Simulation summary

| Crystal | Case | Method | Remark | Result |
|---|---|---|---|---|
| gas-phase reaction RuO4 + Si(CH3)(OSiH3)3 → RuO3(OSi(OSiH3)3)(CH3) | second reactant: a molecular model of a methyl; surface modeled: a low-k organosilicate | r2SCAN-D4//ωB97X-D3(BJ) | not checked against measurements; a species has a lower, rearranged form | ΔH_rxn at 298 K -10.7 kJ/mol |
| gas-phase reaction Al(C2H5)2(CH3) → Al(C2H5)(CH3) + C2H5 | - | r2SCAN-D4//PBE0-D3(BJ) | not checked against measurements | enthalpy of reaction at 298 K 290.7 kJ/mol |
| the gas-phase reaction HfCp(NMe2)3 + H2O → HfCp(NMe2)2(OH) + HNMe2 | - | r2SCAN-D4//PBE0-D3(BJ) | not checked against measurements | enthalpy of reaction at 298 K -61.0 kJ/mol |
| gas-phase reaction AlCl2(OiPr) → AlHCl2 + Me2CO | - | PBE0-D3(BJ) | not checked against measurements | enthalpy of reaction at 298 K 177.7 kJ/mol; ΔS of reaction at T = 298 K and p = 1 bar 178 J/(mol K) |
| gas-phase reaction SiMe(NMe2)3 + NH3 → SiMe(NH2)(NMe2)2 + HNMe2 | - | CCSD(T)//PBE0-D3(BJ) | not checked against measurements | enthalpy of reaction at 298 K 6.4 kJ/mol |
| PtCl(CO)2 + SiH3Cl abstraction channel of the gas-phase PtCl2(CO)2 + SiH3 reaction | - | ωB97M-V//ωB97X-D3(BJ) | this method missed its lab check on transition metals' reaction enthalpies; strong spin-orbit coupling is left out | ΔH_rxn at 298 K -141.8 kJ/mol; reaction Gibbs energy Δ_rG at 100 °C and 1 bar -151.2 kJ/mol; reaction Gibbs energy Δ_rG at 200 °C and 1 bar -153.5 kJ/mol; reaction Gibbs energy Δ_rG at 300 °C and 1 bar -155.7 kJ/mol; reaction Gibbs energy Δ_rG at 400 °C and 1 bar -157.8 kJ/mol |
| gas-phase reaction cyclo[CH(SiH3)CHCHCHCH] → Cp + SiH3 | - | r2SCAN+rVV10//PBE0-D3(BJ) | - | enthalpy of reaction at 298 K 273.5 kJ/mol |
| gas-phase reaction SeH(OtBu) → Se + tBuOH | - | ωB97M(2)//PBE0-D3(BJ) | not checked against measurements | enthalpy of reaction at 298 K 97.1 kJ/mol |
| gas-phase reaction ZnCl(OiPr) → ZnHCl + Me2CO | - | ωB97M-V//PBE0-D3(BJ) in PySCF | not checked against measurements | enthalpy of reaction at 298 K 66.7 kJ/mol |
| the gas-phase reaction SiCl2I2 → SiCl2I + I | - | r2SCAN-D4//PBE0-D3(BJ) | - | enthalpy of reaction at 298 K 272.2 kJ/mol |
| gas-phase reaction cyclo[C(CH2CH3)(SiH3)CHCHCHCH] → cyclo[C(SiH3)CHCHCHCH] + C2H5 | - | r2SCAN+rVV10//PBE0-D3(BJ) | - | enthalpy of reaction at 298 K 264.9 kJ/mol |
| oxidative addition Ru(CO)4(g) + HCl(g) → RuHCl(CO)4(g) | - | r2SCAN-D4//ωB97X-D3(BJ) | the same calculation in ωB97M-V missed its lab check on transition metals' reaction enthalpies | ΔH_rxn at 298 K -128.1 kJ/mol |
| gas-phase reaction TiCp(NMe2)3 + NH3 → Ti(NH2)(NMe2)3 + CpH | - | PBE0-D3(BJ) | not checked against measurements | enthalpy of reaction at 298 K 64.3 kJ/mol; ΔS of reaction at T = 298 K and p = 1 bar 59 J/(mol K) |
| gas-phase reaction CH3OH → CH3 + OH | - | RPBE//PBE0-D3(BJ) | - | enthalpy of reaction at 298 K 359.8 kJ/mol |
| gas-phase reaction MoO2(Me-amd)2 + NH3 → MoO2(NH2)(Me-amd) + HMe-amd | Me-amd: N,N'-dimethylacetamidinato | PBE0-D3(BJ) | not checked against measurements | enthalpy of reaction at 298 K 36.9 kJ/mol; ΔS of reaction at T = 298 K and p = 1 bar 43 J/(mol K) |
| gas-phase reaction InEt2(hmds) + HF → InEt2F + SiMe3(NHSiMe3) | hmds: bis(trimethylsilyl)amido | CCSD(T)//PBE0-D3(BJ) | not checked against measurements | enthalpy of reaction at 298 K -34.3 kJ/mol |
| gas-phase reaction W(OiPr)6 → WH(OiPr)5 + Me2CO | - | r2SCAN-D4//PBE0-D3(BJ) | not checked against measurements | enthalpy of reaction at 298 K 163.0 kJ/mol |
| gas-phase ligand exchange Rh(CH2CHCHCH2)Cp + AlCl3 → Rh(CH2CHCHCH2)Cl + AlCpCl2 | - | PBE0-D3(BJ)//ωB97X-D3(BJ) | not checked against measurements | ΔH_rxn at 298 K 138.3 kJ/mol |
| the gas-phase reaction Cd(OiPr)2 → Cd(OH)(OiPr) + propene | - | CCSD(T)//PBE0-D3(BJ) | not checked against measurements | enthalpy of reaction at 298 K 59.7 kJ/mol |
| gas-phase reaction Al(CH3CH(CH3)O)(CH3)2 + SiH(OSiH3)3 → Al(Si(OSiH3)3)(CH3)2 + CH3CH(CH3)OH | second reactant: a molecular model of a hydride; surface modeled: silica | PW6B95-D3(BJ)//ωB97X-D3(BJ) | not checked against measurements; the new group bends back onto the metal, which a surface may not allow | ΔH_rxn at 298 K 149.7 kJ/mol |
| gas-phase reaction MoO2Br2 + Si(OH)2(OSiH3)2 → MoO(OSi(OH)(OSiH3)2)(OH)Br2 | second reactant: a molecular model of a geminal silanol; surface modeled: silica | PW6B95-D3(BJ)//ωB97X-D3(BJ) | not checked against measurements | ΔH_rxn at 298 K -37.4 kJ/mol |
| the gas-phase reaction Al(N(CH3)2)2F → Al(N(CH3)2)(CH3N)F + CH3 | - | ωB97M(2)//PBE0-D3(BJ) | not checked against measurements | enthalpy of reaction at 298 K 372.5 kJ/mol |
| gas-phase reaction Sr(C5Me5)2 + HF → Sr(C5Me5)F + C5Me5H | - | PBE0-D3(BJ) | not checked against measurements | enthalpy of reaction at 298 K -19.5 kJ/mol; ΔS of reaction at T = 298 K and p = 1 bar 33 J/(mol K) |
| gas-phase reaction RhI3 + NH3 → RhI2(NH2) + HI | - | PBE0-D3(BJ) | not checked against measurements; a ground state's spin is unsure | enthalpy of reaction at 298 K 81.3 kJ/mol; ΔS of reaction at T = 298 K and p = 1 bar 4 J/(mol K) |